At the PBE0-D3(BJ)//ωB97X-D3(BJ) level, the gas-phase dissociation tBuNH2 → NHtBu + H (parent molecule: tert-butylamine) (remark: not checked against measurements) shows a bond strength (BDE, 0 K) of 4.11 eV.